Calculated properties

1. Cl-terminated Si(111), reaction SiH3(g) + Cl* → SiH3Cl(g) (abstraction by a radical) at a surface Si atom, simulation box cross-sectional area: 1.15 nm2: HSE06-D3(BJ)//r²SCAN+rVV10 with a ωB97M-V cluster correction (remark: r2SCAN+rVV10 missed its lab check on barriers; a barrierless path may exist) activation barrier (from the adsorbed state) 0.28 eV, transition-state energy (relative to the separated reactants) 0.12 eV, reverse barrier (from the adsorbed products) 1.03 eV, overall barrier (largest rise from any state to a later one, desorption included) 0.34 eV
2. amorphous SiO2 with 4.1 OH per nm², etch step (*O)2SiF2 + HF(g) + H2O(g) → (*O)SiF3 + *OH + H2O(g) (HF breaking the Si-O back bond, with H2O as the proton's relay; once the site has reacted with 1 HF), at a site where one Si atom starts bonded to F at 1.57, F at 1.57, O at 1.61, O at 1.61 Å, 1.45 nm² cell: HSE06-D3(BJ)//r²SCAN+rVV10 (remark: r2SCAN+rVV10 missed its lab check on barriers; one patch of a glass that a learned potential made; one site of one small amorphous model; the surface is metastable, as it has a lower form) activation barrier (from the adsorbed state) 0.89 eV, transition-state energy (relative to the separated reactants) -0.41 eV, reverse barrier (from the adsorbed products) 0.88 eV
3. amorphous Al<sub>2</sub>O<sub>3</sub> film surface with an areal OH density of 7.2/nm², reaction O-H* + MoCl5 → O-MoCl4* + HCl at a full inhibitor layer of acetylacetone (enol) (bound by Hacac + OH* → C5H7O2* + H2O; 3.6 per nm²), 1.11 nm² of surface per supercell: optB88-vdW//r²SCAN+rVV10 (remark: not checked against measurements; a surface atom is drawn up, over an unknown barrier; an unconfirmed saddle; one patch of a glass that a learned potential made; the adsorbed precursor is ionized, so this holds only at about one per cell; the slab has a lower form) activation barrier (from the adsorbed state) 1.90 eV
4. Al(111) at a terrace loading of 0.9 Cl/nm², etch step *AlCl2 + *Cl → AlCl3(g) (the Al is an adatom, and takes Cl from the terrace), periodic surface cell, 1.10 nm² in area: RPBE//r²SCAN+rVV10 (remark: not checked against measurements) activation barrier 0.09 eV, reverse barrier (from the adsorbed products) 0.34 eV, overall barrier (largest rise from any state to a later one, desorption included) 0.42 eV
5. otherwise H-terminated Si(001)-(2×1), reaction C2H2(g) → C2H2* (addition to dangling bonds; one C atom bonds to each site) at the two atoms of one dimer (bare Ge and bare Ge), slab model with a 2.36 nm² lateral cell: rev-vdW-DF2//r²SCAN+rVV10 (remark: r2SCAN+rVV10 missed its lab check on barriers) activation barrier (from the adsorbed state) 0.24 eV, transition-state energy (relative to the separated reactants) -0.21 eV, reverse barrier 1.64 eV
6. clean Ru(0001), reaction Zr(NMe2)4 → Zr(NMe2)3* + NMe2* (Zr(NMe2)4 = tetrakis(dimethylamido)zirconium), 1.01 nm² of surface per supercell: rev-vdW-DF2//r²SCAN+rVV10 (remark: r2SCAN+rVV10 missed its lab check on barriers; crowded by its periodic images) activation barrier (from the adsorbed state) 0.65 eV, transition-state energy (relative to the separated reactants) -2.71 eV
7. a-Si<sub>3</sub>N<sub>4</sub> (NH<sub>2</sub> areal density = 4.3 nm⁻², NH areal density = 4.3 nm⁻²), etch step (*N)3Si(NH2) + H2O(g) → (*N)3Si(OH) + NH3(g) (H2O replacing NH2), reacting Si initially has N nearest neighbors at 1.72, 1.75, 1.77 and 1.77 Å and loses its bond to the one at 1.72 Å, 1.16 nm² cell: RPBE//r²SCAN+rVV10 (remark: r2SCAN+rVV10 missed its lab check on barriers; its edge-sharing tetrahedra may be unusually reactive; one patch of a glass that a learned potential made; one site of one small amorphous model; the surface is metastable, as it has a lower form) activation barrier (from the adsorbed state) 1.65 eV, transition-state energy (relative to the separated reactants) 1.39 eV, reverse barrier (from the adsorbed products) 1.98 eV
8. otherwise H-terminated Ge(001)-(2×1), reaction SiH2Cl2(g) → SiHCl2* + H* (dissociative adsorption) at the two atoms of one dimer (bare Ge and bare Ge), slab model with a 2.56 nm² lateral cell: rev-vdW-DF2//r²SCAN+rVV10 (remark: r2SCAN+rVV10 missed its lab check on barriers) activation barrier (from the adsorbed state) 0.61 eV, transition-state energy (relative to the separated reactants) 0.22 eV, reverse barrier 1.63 eV, overall barrier (largest rise from any state to a later one) 0.61 eV
9. hydroxylated monoclinic ZrO2(-111), with 4.5 bridging OH per nm², carrying the product of O-H* + RuO4 → O-RuO3(OH)*, reaction RuO3(OH)* + H2 → RuHO3* + H2O, 1.33 nm² of surface per supercell: r²SCAN+rVV10 (remark: not checked against measurements) activation barrier (from the adsorbed state) 1.19 eV, transition-state energy (relative to the separated reactants) 1.09 eV, reaction energy (from the separated reactants to the adsorbed products) 0.17 eV, reaction energy (from the separated reactants to the separated products) 1.10 eV, reaction energy (from the separated reactants to the separated products, with the surface annealed) 0.38 eV, desorption energy of the gaseous product 0.93 eV
10. stepped 4H-SiC(000-1) surface with bilayer steps, H-terminated except at the reaction site, reaction SiH2(g) + CH3* → CH2(SiH3)* (insertion in a surface bond) at a surface Si atom at a step's edge, neighbouring Si site occupied by H, cell area 2.62 nm²: RPBE//r²SCAN+rVV10 (remark: not checked against measurements) activation barrier (from the adsorbed state) 0.94 eV, reverse barrier 2.82 eV